- rhombohedral NbO2 (niobium dioxide) in R3m, No. 160: DFT (LDA) DOS within ~0.4 eV of EF 0.607 states/eV per atom
- monoclinic Au3Sn6BiSb2 in C2/m, No. 12, -0.75% uniaxial strain parallel to [001]: optB86b-vdW DOS within ~0.4 eV of EF 0.470 states/eV per atom
- monoclinic HfTa2Pt2S10 in C2/m, No. 12, biaxially strained by -0.75% in the (100) plane: DFT (LDA) DOS within ~0.4 eV of EF 0.291 states/eV per atom
- tetragonal Mg3Hg3Zn2O8 in P4mm, No. 99: DFT-PBEsol DOS within ~0.4 eV of EF 0.077 states/eV per atom
- orthorhombic Pd3InSn2 in Cmmm, No. 65: DFT-r2SCAN DOS within ~0.4 eV of EF 0.318 states/eV per atom, maximum phonon frequency at Γ (simulation cell) 230.6 cm^-1
- monoclinic ZrTaSn2S4Se4 in C2/m, No. 12: rVV10 DOS within ~0.4 eV of EF 0.275 states/eV per atom, alloy formation enthalpy from the P-3m1 parent compounds ZrSnS2Se2 and TaSnS2Se2 -1.479 meV/atom
- orthorhombic Mg3MnFe2Pt6 in Cmmm, No. 65: r2SCAN+rVV10 (remark: not the ground state) DOS within ~0.4 eV of EF 0.391 states/eV per atom, spin polarization near the Fermi level -45.21 %, largest on-site spin moment 4.077 Bohr magnetons, alloy formation enthalpy from the P4/mmm parent compounds MgFePt2 and MgMnPt2 2.172 meV/atom
- trigonal Ca3Fe2PbO9 in P-3m1, No. 164, in the unit cell of Ba3Fe2PbO9: vdW-DF2 DOS within ~0.4 eV of EF 0.246 states/eV per atom, spin polarization near the Fermi level -9.57 %, largest on-site spin moment 3.043 Bohr magnetons
- monoclinic LaYSc2Au4Ga4 in C2/m, No. 12: DFT-r2SCAN DOS within ~0.4 eV of EF 0.433 states/eV per atom, maximum phonon frequency at Γ (simulation cell) 242.3 cm^-1, alloy formation enthalpy from the P-3m1 parent compounds YScAu2Ga2 and LaScAu2Ga2 9.944 meV/atom
- cubic HfTiIr6 in Fm-3m, No. 225: HSE12s DOS within ~0.4 eV of EF 0.528 states/eV per atom, arithmetic mean of the Voigt and Reuss shear moduli 207.3 GPa, VRH Young's modulus 513.6 GPa, maximum phonon frequency at Γ (simulation cell) 225.2 cm^-1, alloy formation enthalpy from the Pm-3m parent compounds TiIr3 and HfIr3 20.12 meV/atom, Voigt-Reuss-Hill Poisson ratio ν_VRH 0.239
- orthorhombic YZnNiGe2 in F222, No. 22: LDA (VWN) DOS within ~0.4 eV of EF 0.253 states/eV per atom
- monoclinic Ta4AlGa3B4 in Cm, No. 8: SG4 DOS within ~0.4 eV of EF 0.353 states/eV per atom, alloy formation enthalpy from the Cmcm parent compounds TaAlB and TaGaB -1.526 meV/atom
- rhombohedral PtAu in R-3m, No. 166: r2SCAN+rVV10 DOS within ~0.4 eV of EF 0.615 states/eV per atom
- hexagonal Lu3ScB8 in P6/mmm, No. 191: r2SCAN+SOC DOS within ~0.4 eV of EF 0.263 states/eV per atom, alloy formation enthalpy from the P6/mmm parent compounds ScB2 and LuB2 5.422 meV/atom
- Pt (platinum): DFT-r2SCAN DOS within ~0.4 eV of EF 1.487 states/eV per atom, polarization-averaged intraband plasma energy 8.851 eV, orientationally averaged ρλ figure of merit 3.612 10⁻¹⁶ Ω m² [observed: plasma energy = 6.6 eV (300 K, infrared Drude fit)]
- orthorhombic ZnSi in Pnma, No. 62, in the unit cell of MgSi: DFT-PBEsol DOS within ~0.4 eV of EF 0.300 states/eV per atom